Simulation summary

tetragonal Cu$_5$NiSn$_2$ in I4/mmm
functional: DFT (r2SCAN)
remark: doubtful
energy of mixing from Ni3Sn and Cu3Sn in the Pm-3m structure: -1.885 meV/atom

tetragonal CuNi$_2$Sn in P4/mmm
functional: DFT-PBEsol
remark: doubtful: the cell and its end members may not have kept one structure
energy of mixing from Ni3Sn and Cu3Sn in the Pm-3m structure: -8.832 meV/atom